Simulation summary

r²SCAN run on Y2V2Ge2C (space group I4/mmm) finished: principal EFG component V_zz at the Y site = -5.65 ×10²¹ V/m², yttrium electric field gradient (EFG) asymmetry parameter = 0.10, principal EFG component V_zz at the V site = -9.59 ×10²¹ V/m², vanadium electric field gradient (EFG) asymmetry parameter = 0.08, absolute value of eQV_zz/h at the vanadium nucleus = 12.1 MHz, highest V NQR frequency = 2.58 MHz
HSE run on Zn2Fe(PO4)2·4H2O (space group P21/c) finished: largest absolute integrated magnetization in any Fe atomic sphere = 3.54 μ_B